Computed values

DFT (r2SCAN) predicts that the (100) surface of Pd3AsSe2S3 (space group P212121) (remark: on (100), S next to Pd, H to S) has a dissociation barrier of adsorbed H₂S (r2SCAN) of 0.32 eV, a r2SCAN transition-state energy for H₂S dissociation of -0.56 eV and a dissociative chemisorption energy of H₂S with fragments on neighbouring sites at the r²SCAN level of -0.58 eV.

r2SCAN+rVV10 predicts that Rh₂SnAs (011) (space group P2₁/c) has a work function Φ of 4.85 eV.

r2SCAN+U predicts that LaBiO₃ (space group P4/nmm) has a crystal density of 7.55 g/cm³ and a decomposition energy ΔEd (compound minus competing phases) of 58 meV per atom.

r2SCAN+rVV10 predicts that Rb₄Mg₃Cl₁₀ (space group I4/mmm) has a cell volume per atom of 26.0 Å³/atom.

DFT (r2SCAN) gives Nb2Mo2Co3NiSi4 (space group P1) a G of 149 GPa and an E of 372 GPa.

DFT (r2SCAN) gives BeZrTa₂N₄ (space group P2/m) (rich: N) a surface energy γ of the lowest-energy face in its most stable termination at the nitrogen-rich limit of 1.49 J/m^2 and an electron work function for the energetically most favorable surface orientation and termination in the nitrogen-rich limit of 3.92 eV.

r2SCAN+U predicts that Ni₆VO₈ (space group Fm3̄m) has a max. atomic moment of 1.67 Bohr magnetons, a volume magnetization μ0M of 0.08 T and an E(lowest non-FM order) − E(FM) of -86 meV per magnetic atom.

DFT (r2SCAN) gives MnTi3O6 (space group R3) an incompressibility of 204 GPa.

G0W0@r2SCAN gives monoclinic SrBiO₃ (against: water) a computed G₀W₀ gap of 1.23 eV.

DFT (r2SCAN) gives Mo₃Ru₂Ir₂Zn₃ (space group C2/m) a magnetic moment per atom of 0.00 μ_B/atom.

r2SCAN+rVV10 predicts that Be2GeSiAs4 (space group I-4) has a formation enthalpy of -0.27 eV/atom.

r2SCAN+rVV10 predicts that ScRu₂Sb (210) (space group Fm3̄m) has a work function Φ of 3.82 eV.